{"formula": "tetragonal Pb3Se2SnTe2", "sg": "P4mm", "case": "In substituting for Sn, 1/4 substitution", "xc": "optB88-vdW", "remark": "doubtful: it includes the strain energy of another functional's geometry", "energy of substitution [eV]": 0.19}
{"formula": "orthorhombic BaGa2Ni", "sg": "Cmcm", "case": "Cu substituting for Ni, 1/8 substitution", "xc": "r²SCAN", "energy of substitution [eV]": 0.26}
{"formula": "triclinic ordered SnS1.5Te0.5", "sg": "P1", "case": "Cl substituting for Te (site 1 of 2), 1/4 substitution", "xc": "PET-OMAD-S (machine-learned potential)", "remark": "doubtful: it includes the strain energy of another functional's geometry", "energy of substitution [eV]": -1.42}
{"formula": "hexagonal CuS7SiY3", "sg": "P63", "case": "Se substituting for S (site 1 of 3), 1/28 substitution", "xc": "PET-OMat-S (machine-learned potential)", "energy of substitution [eV]": 0.46}
{"formula": "orthorhombic lanthanum titanium trioxide", "sg": "Pnma", "case": "Ag substituting for Ti, 1/8 substitution", "xc": "HSE", "remark": "doubtful: it includes the strain energy of another functional's geometry", "energy of substitution [eV]": 3.42}
{"formula": "triclinic ordered Sc3AsTe1.5Se0.5", "sg": "P-1", "case": "Cl substituting for Te (site 1 of 2), 1/9 substitution", "xc": "PET-OMAD-S (machine-learned potential)", "energy of substitution [eV]": -0.08}
{"formula": "orthorhombic ordered InP0.75Sb0.25", "sg": "Pmm2", "case": "Si substituting for In (next to 2 P and 2 Sb), 1/16 substitution", "xc": "r²SCAN", "energy of substitution [eV]": 1.41}
{"formula": "monoclinic Ge3NiPd3Pt2", "sg": "Pm", "case": "Ir substituting for Pt (4-fold site), 1/8 substitution", "xc": "HSE", "energy of substitution [eV]": 0.69}
{"formula": "tetragonal Ba2MoO6Ti", "sg": "I4/mmm", "case": "Cl substituting for O, 1/18 substitution", "xc": "SCAN+rVV10", "remark": "doubtful: it includes the strain energy of another functional's geometry", "energy of substitution [eV]": 4.02}
{"formula": "2H-TaSe2", "sg": "P63/mmc", "case": "Sb substituting for Ta, 1 in 8", "xc": "mBEEF", "remark": "doubtful: it includes the strain energy of another functional's geometry", "energy of substitution [eV]": 3.19}
{"formula": "monoclinic GeN2OSi", "sg": "Pc", "case": "C substituting for N (site 1 of 4), 1/16 substitution", "xc": "r²SCAN+D3(BJ)-ATM", "remark": "doubtful: it includes the strain energy of another functional's geometry", "energy of substitution [eV]": 3.25}
{"formula": "trigonal Hf3NbS8", "sg": "P-3m1", "case": "Br substituting for S (site 3 of 4), 1/24 substitution", "xc": "DFT-LDA", "remark": "doubtful: it includes the strain energy of another functional's geometry", "energy of substitution [eV]": -0.07}
{"formula": "full-Heusler AlCo2Fe", "case": "Sb substituting for Fe, 1/8 substitution", "xc": "r²SCAN", "energy of substitution [eV]": 1.40}
{"formula": "InGa4Al3P8", "sg": "Pm", "case": "Ge substituting for Ga (site 3 of 3), 1 in 8", "xc": "r²SCAN+rVV10", "energy of substitution [eV]": 1.81}
{"formula": "orthorhombic Al6Co2Ni3Rh", "sg": "Amm2", "case": "Pd substituting for Co (site 2 of 2), 1/4 substitution", "xc": "HSE", "remark": "doubtful", "energy of substitution [eV]": -2.40}
{"formula": "tetragonal CZTS", "sg": "I-4", "case": "Sc substituting for Sn, 1/4 substitution", "xc": "DFT-LDA", "remark": "doubtful: it includes the strain energy of another functional's geometry", "energy of substitution [eV]": -2.70}